Computed values

crystal	symmetry	theory	result	measured
beta-ZrSi	-	DFT-r2SCAN	absolute ratio of negative- to positive-Grüneisen mode contributions to thermal expansion at room temperature, calculated with r²SCAN 0.00 %; r2SCAN full-QHA average linear CTE at room temperature 7.7 10⁻⁶/K	ZrSi (phase not stated): linear thermal expansion coefficient 8.3 10⁻⁶/K
A15 Mo3Sn	Pm-3n	DFT-r2SCAN	absolute ratio of negative- to positive-Grüneisen mode contributions to thermal expansion at room temperature, calculated with r²SCAN 0.00 %; r2SCAN full-QHA average linear CTE at room temperature 6.9 10⁻⁶/K; thermal pressure coefficient αK_T in the Dulong–Petit limit from r2SCAN 4.72 MPa/K	-
L12 MnNi3	Pm-3m	DFT-r2SCAN	absolute ratio of negative- to positive-Grüneisen mode contributions to thermal expansion at room temperature, calculated with r²SCAN 0.00 %; r2SCAN full-QHA average linear CTE at room temperature 12.0 10⁻⁶/K	-
Cu2MgSiSe4	Pmn21	DFT-r2SCAN	absolute ratio of negative- to positive-Grüneisen mode contributions to thermal expansion at room temperature, calculated with r²SCAN 7 %; r2SCAN full-QHA average linear CTE at room temperature 10.4 10⁻⁶/K; maximum coefficient of linear thermal expansion in any direction at room temperature (r2SCAN) 12.5 10⁻⁶/K; lowest linear thermal expansion coefficient in any direction at room temperature (r2SCAN) 7.9 10⁻⁶/K; coefficient of linear thermal expansion α along the lowest-expansion axis (300 K, r²SCAN) 7.9 10⁻⁶/K	-
LuScO2	R-3m	DFT-r2SCAN	absolute ratio of negative- to positive-Grüneisen mode contributions to thermal expansion at room temperature, calculated with r²SCAN 9 %; r2SCAN full-QHA average linear CTE at room temperature 6.8 10⁻⁶/K; mean thermal pressure coefficient over 300–1000 K (r2SCAN) 2.89 MPa/K	-
B2 NiAl	Pm-3m	DFT-r2SCAN	absolute ratio of negative- to positive-Grüneisen mode contributions to thermal expansion at room temperature, calculated with r²SCAN 0.00 %; r2SCAN full-QHA average linear CTE at room temperature 12.0 10⁻⁶/K; thermal stress σth per kelvin on Si (α from r2SCAN) 2.71 MPa/K	linear thermal expansion coefficient 15.1 10⁻⁶/K (B2 (CsCl type))
PuB2C	R-3m	DFT-r2SCAN	absolute ratio of negative- to positive-Grüneisen mode contributions to thermal expansion at room temperature, calculated with r²SCAN 0.00 %; r2SCAN full-QHA average linear CTE at room temperature 6.2 10⁻⁶/K; Eα² at room temperature (Young's modulus E, mean linear CTE α from r2SCAN) 10.8 J/(m³ K²)	-
LuOs2Si2	I4/mmm	DFT-r2SCAN	absolute ratio of negative- to positive-Grüneisen mode contributions to thermal expansion at room temperature, calculated with r²SCAN 0.00 %; r2SCAN full-QHA average linear CTE at room temperature 6.7 10⁻⁶/K; mean thermal pressure coefficient over 300–1000 K (r2SCAN) 3.92 MPa/K	-